Simulation summary

crystal  case  method  remark  carbon partial atomic charge (IAO scheme, ground state) [e]
SiO2 on the (0001) and (000-1) surfaces of 4H-SiC  C atom (bonded to 4 Si at 1.86 to 1.90 Å; 0.7 Å into the 4H-SiC from the interface at the C face (000-1) of 4H-SiC) in a stack  DFT-HSE06  one small model of the interface  -1.12